DFT results

Calculations on monoclinic Sr$_{2}$Mn$_{2}$SnO$_{8}$ (space group No. 12) with HISS yield a calculated E$_{gap}$ of 3.96 eV.
With GGA-PBEsol, we obtain for Sn3Ge4SeTe6 (space group Cm) a length of lattice vector a of 7.344 Å, a unit-cell edge length b of 4.240 Å and a c-axis lattice parameter of 24.93 Å.